Within DFT-r2SCAN, the HfTi5C3 (11-1) surface (space group C2/m, no. 12) is found to have a work function of 4.48 eV.

Within DFT-r2SCAN, the (100) surface of V5Si3 (space group I4/mcm) is found to have a work function of 3.56 eV.